DFT results

Task: estimate the HSE result for monoclinic Pd$_4$HfLu$_3$ in Cm.
Answer: formation energy -1.0 eV per atom

Task: estimate the optB88-vdW result for Mg2Zn3Se4Te in R3m (remark: doubtful: it includes the strain energy of another functional's geometry).
Answer: formation energy -0.8 eV per atom

Task: estimate the GGA-PBEsol result for NiB4 in R-3m.
Answer: formation energy -0.1 eV per atom

Task: estimate the HSE result for trigonal AlIn$_2$As$_3$ in P-3m1 (remark: doubtful: it includes the strain energy of another functional's geometry).
Answer: formation energy -0.1 eV per atom

Task: estimate the optB88-vdW result for tetragonal Al$_2$RhRu$_2$Ta in P4mm.
Answer: formation energy -0.7 eV per atom

Experimentally, Ga2Se3 (phase not stated) has a formation enthalpy of -406 kJ/mol, or -0.8416 eV/atom.
Task: estimate the LDA result for orthorhombic Ga$_2$Se$_3$ (digallium triselenide) in Pnma (remark: doubtful: it includes the strain energy of another functional's geometry).
Answer: formation energy -0.4 eV per atom

Q: What does HSE give for monoclinic Nb$_3$TaAs$_4$O$_4$ in Cm?
A: The formation energy is -1.2 eV per atom.

Task: estimate the MACE-MPA-0 (machine-learned potential) result for rhombohedral ZnPdPtSr in R3m.
Answer: formation energy -0.7 eV per atom

Task: estimate the SevenNet-l3i5 (machine-learned potential) result for tetragonal InHg$_2$AgSe$_4$ in I-42m.
Answer: formation energy -0.3 eV per atom

Q: What does r2SCAN+SOC give for Zn3Hg3Se5Te in P3m1?
A: The formation energy is -0.5 eV per atom.

Task: estimate the vdW-DF3-opt2 result for monoclinic ordered Si$_{0.25}$Ge$_{0.75}$S in Cm.
Answer: formation energy -0.3 eV per atom

Q: What does HSE give for tetragonal Zn$_2$CdBe$_2$Te$_5$ in I-4m2?
A: The formation energy is -0.5 eV per atom.

Q: What does GGA-PBEsol give for orthorhombic SnAg in Pmma?
A: The formation energy is 0.1 eV per atom.

Task: estimate the BLYP result for Nb6PdGa in Pm-3 (remark: doubtful: it includes the strain energy of another functional's geometry).
Answer: formation energy -0.1 eV per atom

Task: estimate the GAM result for tetragonal GaZn$_2$CaSi in I-4m2.
Answer: formation energy 0.0 eV per atom

Q: What does GAM give for cubic Sn$_4$Cr in Im-3m?
A: The formation energy is 0.2 eV per atom.